Simulation summary

Crystal, Symmetry, Case, Method, Computed smallest direct gap [eV], measured
2H-SnS2, P-3m1, "+1% biaxial strain in the (0001) plane, other dimensions held", GW (G0W0 from PBE), 2.340, "unstrained SnS2 (CdI2 type (C6), P-3m1): smallest direct gap = 2.88 eV (direct transition, optical absorption)"